Calculated properties

With r2SCAN, we obtain for Cs8HfMo6O24 in C2/m a density of 4.57 g/cm3, an energy relative to competing phases of -9 meV/atom and an E_coh of 5.31 eV per atom.
With r2SCAN, we obtain for triclinic V₂ScSr₂TlO₁₀ in P1̄ a density of 4.92 g/cm3, an energy relative to competing phases of 15 meV/atom and an E_coh of 5.76 eV per atom.
With r2SCAN+rVV10, we obtain for orthorhombic TaAu₂CuTe₄ in I222 a density of 8.38 g/cm3, an energy relative to competing phases of 123 meV/atom and an E_coh of 3.88 eV per atom.
Calculations on Co4Al5Si in P3m1 with r2SCAN yield a density of 5.08 g/cm3, an energy relative to competing phases of 96 meV/atom, an E_coh of 4.54 eV per atom and a D(EF) of 0.67 per eV per atom.